Calculated properties

## an adatom of O on free-standing monolayer 1T-SnSe2
r2SCAN+rVV10 results
stable charge state at midgap Fermi level: 0.00 e

## Mo on Se's site beside a vacancy of Se in the same plane in free-standing monolayer 2H-MoSe2
r2SCAN+rVV10 results
stable charge state at midgap Fermi level: 0.00 e